[dielectric-dependent range-separated hybrid r2SCAN] same-plane divacancy V_2Se in freestanding 1L-SnSe (puckered phase) (remark: one charge is never the lowest in HSE06 (negative U); such values missed their lab check): transition level above valence band (0/-1) = 1.46 eV, transition level below conduction band (0/-1) = 0.73 eV, transition level relative to the vacuum level (0/-1) = -3.62 eV
[r2SCAN with HSE06 band edges] B4C (tetraboron carbide) (No. 8), Ni interstitial defect (remark: a lower state may be missing; less sure for a partly filled d or f shell; the host's gap may be too narrow): transition level above valence band (+1/0) = 1.09 eV, transition level below conduction band (+1/0) = 2.71 eV
[DD-r2SCAN] m-hafnium dioxide, Ir interstitial defect, net spin 0 μB at charge +3 and 1 μB at charge +2: transition level above valence band (+3/+2) = 2.22 eV, transition level below conduction band (+3/+2) = 4.36 eV
[G0W0@r2SCAN + r2SCAN relaxation energies] ordered Ge0.25Si0.75 (No. 115), Cd-on-Ge substitution, an ordered alloy (remark: a charge may not be stable; not converged with the cell's size; not checked against measurements): transition level above valence band (-1/-2) = 0.80 eV
[HSE06 + a hydrogenic model with r2SCAN's band mass] 3C-SiC (F-43m), interstitial Mn (remark: a lower state may be missing; less sure for a partly filled d or f shell; this method missed its lab check): transition level above valence band (+1/0) = 2.19 eV, transition level below conduction band (+1/0) = 0.04 eV
[DD-r2SCAN] wurtzite GaN (P63mc), interstitial Ti, net spin 0 μB at charge +4 and 1 μB at charge +3 (remark: an unsure charge correction): transition level above valence band (+4/+3) = 0.85 eV, transition level below conduction band (+4/+3) = 2.84 eV
[HSE06] ZnInGaO4 (IGZO) (No. 160), Be-on-In substitution (remark: a charge may not be stable; the host's gap may be too narrow; not checked against measurements): transition level above valence band (+2/+1) = 0.80 eV, transition level below conduction band (+2/+1) = 2.24 eV
[HSE06 + a hydrogenic model with r2SCAN's band mass] wurtzite zinc monoxide, In-on-Zn substitution (remark: the host's gap may be too narrow; this method missed its lab check): transition level above valence band (+1/0) = 2.51 eV, transition level below conduction band (+1/0) = 0.03 eV [experiment: ZnO (P63mc): defect level below the conduction band = 63.2 meV, or 0.0632 eV (for In, donor, In on Zn site, photoluminescence); ZnO (wurtzite, P63mc): defect level below the conduction band = 63.2 meV (for In, donor, Zn site, liquid-helium temperature)]